According to GGA-PBE, a sheet of Ga3Te2Se (+4.5% biaxial strain in its plane) (remark: doubtful) has an electron affinity of 4.3 eV.
At the r²SCAN level, yttrium aluminum sulfide (YAlS3) in P63/mmc (at 2.5 GPa) shows a volume of 21 Å³/atom.